Computed values

reaction O2* → 2 O* on Si-terminated hexagonal MoSi2(10-11) by harmonic transition-state theory on r2SCAN+rVV10//rev-vdW-DF2 (remark: the same calculation in rev-vdW-DF2 missed its lab check on barriers; a lower minimum than the products' lies just after the saddle; it probably has a faster way to split) → log10 of the backward rate constant in s⁻¹ (300 °C, per site at unit coverages) -24.1